{"compound": "amorphous InGaZnO4 with a low mass density of 5.24 g cm⁻³", "system": "O atom (bonded to 2 Ga and 1 Zn; 3.43 Å from the defect) at an O vacancy (charge +2; the missing O was bonded to 1 In and 2 Zn; nearest metals Zn at 2.2 Å, In at 2.4 Å, Zn at 3.0 Å, Ga at 3.1 Å and Ga at 3.2 Å)", "method": "r²SCAN", "remark": "such values missed their lab check; a learned potential made the glass", "¹⁷O QCC (C_Q) [MHz]": 6.19, "electric field gradient asymmetry parameter": 0.26}